Computed values

With r²SCAN+rVV10//rev-vdW-DF2, we obtain for the reaction RuCp2(g) + 5 N2H4(g) → Ru(s) + 10 HCN(g) + 10 H2(g) (remark: this method missed its lab check, putting depositions too far uphill) a free energy of reaction, ΔGr, at 200 °C and a partial pressure of 1 bar for each gas of -0.17 eV.